Computed values

1. SiH4* → SiH3* + H* on acac-precovered Mo(110) (1.7 acac/nm²), 1.75 nm² cell, acac: acetylacetonate: r²SCAN+rVV10//rev-vdW-DF2 (remark: the same calculation in rev-vdW-DF2 missed its lab check on clean surfaces' barriers; the search may have missed a lower arrangement of the layer; no saddle, as the path falls straight to the products) maximum energy along the proposed reaction path, relative to the gas-phase reactant -2.57 eV